First-principles data

Task: estimate the r2SCAN result for Pt<sub>4</sub>Ti<sub>2</sub>HfSb<sub>4</sub> (space group Ama2).
Answer: conduction-band effective mass 0.63 mₑ

Task: estimate the r2SCAN+D3(BJ) result for C<sub>10</sub>H<sub>10</sub>Br<sub>2</sub>N<sub>2</sub> (space group P-1) (at 2 GPa).
Answer: conduction-band effective mass 1.73 mₑ

Q: What does HSE06 give for CdCu<sub>2</sub>SiS<sub>2</sub>Se<sub>2</sub> (space group C2) (shear strain of +2.25% between the [100] and [010] directions)?
A: The conduction-band effective mass is 0.18 mₑ.

Q: What does rVV10 give for thiourea phase I (CH<sub>4</sub>N<sub>2</sub>S)?
A: The conduction-band effective mass is 2.22 mₑ.

Task: estimate the PBEsol result for BaSrPBr (space group R3m).
Answer: conduction-band effective mass 0.46 mₑ

Task: estimate the HSE06 result for SrKAs (space group P4/nmm).
Answer: conduction-band effective mass 0.24 mₑ

Q: What does TASK give for ZrLi<sub>2</sub>Br<sub>6</sub> (space group P-31m) (remark: doubtful)?
A: The conduction-band effective mass is 3.73 mₑ.

Q: What does GLLB-SC give for ordered K<sub>0.25</sub>Rb<sub>0.75</sub>LiTe (space group I4mm) (-1% isotropic strain within the (001) plane)?
A: The conduction-band effective mass is 0.29 mₑ.

Q: What does SCAN give for Ba2ZrSnO6 (space group P4/mmm)?
A: The conduction-band effective mass is 0.32 mₑ.

Task: estimate the PBEsol result for ordered CsCaAs<sub>0.25</sub>P<sub>0.25</sub>Sb<sub>0.5</sub> (space group Ama2).
Answer: conduction-band effective mass 0.24 mₑ

Task: estimate the PBEsol+D3 result for ordered CdSe<sub>0.2</sub>Te<sub>0.8</sub> (space group I-4).
Answer: conduction-band effective mass 0.06 mₑ

Q: What does PBEsol give for ZnYAsO (space group P4/nmm)?
A: The conduction-band effective mass is 0.30 mₑ.

Task: estimate the r2SCAN result for SnZnCu<sub>2</sub>O<sub>4</sub> (space group P-1) (P-1 ordering).
Answer: conduction-band effective mass 0.49 mₑ

Task: estimate the r2SCAN result for KNiO6I (space group P312) (-1.2% uniaxial strain along [0001]) (remark: doubtful).
Answer: conduction-band effective mass 3.65 mₑ

Q: What does HSE06+D3(BJ) give for CH3BCl5NSi (space group P21/m) (remark: doubtful)?
A: The conduction-band effective mass is 2.75 mₑ.

Task: estimate the SCAN+rVV10 result for C<sub>2</sub>N<sub>4</sub>O<sub>4</sub>S<sub>3</sub> (space group C2/c) (at 4.5 GPa).
Answer: conduction-band effective mass 2.48 mₑ

Task: estimate the r2SCAN result for ordered Cs<sub>0.5</sub>K<sub>1.5</sub>S (space group I-42d).
Answer: conduction-band effective mass 0.37 mₑ

Task: estimate the PBEsol result for Al<sub>5</sub>InAs<sub>5</sub>Sb (space group Cm).
Answer: conduction-band effective mass 0.10 mₑ

Task: estimate the HSE06+D3 result for C<sub>4</sub>H<sub>5</sub>N<sub>3</sub>O<sub>2</sub> (space group P1) (remark: doubtful).
Answer: conduction-band effective mass 2.66 mₑ

Task: estimate the PBEsol result for cubic pyrochlore Ta<sub>2</sub>Ca<sub>2</sub>O<sub>7</sub> (-2% isotropic strain within the (001) plane) (remark: doubtful: the result may have an error that comes from the set-up or the analysis).
Answer: conduction-band effective mass 0.65 mₑ

Q: What does PBEsol+D3 give for SBr<sub>3</sub> (space group Cm) (remark: doubtful)?
A: The conduction-band effective mass is 2.11 mₑ.

Q: What does optB88-vdW give for KCsSe (space group P4/nmm) (using the CsTlSe cell parameters)?
A: The conduction-band effective mass is 0.27 mₑ.

Q: What does LDA give for VSc<sub>2</sub>AsO<sub>8</sub> (space group I-4)?
A: The conduction-band effective mass is 3.05 mₑ.

Task: estimate the LDA result for AlNa<sub>2</sub>H<sub>5</sub> (space group P4/mmm).
Answer: conduction-band effective mass 0.41 mₑ

Q: What does LDA give for CBrAs (space group R3m) (-0.5% isotropic strain within the (0001) plane)?
A: The conduction-band effective mass is 0.76 mₑ.

Q: What does r2SCAN give for wolframite-type WNiO<sub>4</sub> (under uniaxial strain of +1.5% in the [010] direction)?
A: The conduction-band effective mass is 1.05 mₑ.

Q: What does LDA give for C<sub>13</sub>H<sub>6</sub>F<sub>4</sub>O<sub>4</sub>Se (space group P2<sub>1</sub>2<sub>1</sub>2<sub>1</sub>) (remark: doubtful)?
A: The conduction-band effective mass is 4.04 mₑ.

Q: What does r2SCAN give for HfSrF<sub>6</sub> (space group R-3)?
A: The conduction-band effective mass is 0.66 mₑ.

Task: estimate the revTPSS result for CH<sub>3</sub>Cl (space group Cmc2<sub>1</sub>).
Answer: conduction-band effective mass 0.89 mₑ

Q: What does r2SCAN give for ordered Cs<sub>0.5</sub>K<sub>0.5</sub>Te<sub>0.5</sub>Se<sub>0.5</sub> (space group P3m1) (under uniaxial strain of +2.4% in the [11-20] direction)?
A: The conduction-band effective mass is 0.36 mₑ.

Q: What does HSE06 give for SnLi<sub>10</sub>P<sub>2</sub>S<sub>12</sub> (space group P4<sub>2</sub>mc)?
A: The conduction-band effective mass is 0.44 mₑ.

Q: What does HISS give for C<sub>4</sub>H<sub>6</sub> (space group C2/m) (-2.25% (001) biaxial strain, out-of-plane dimension fixed)?
A: The conduction-band effective mass is 0.63 mₑ.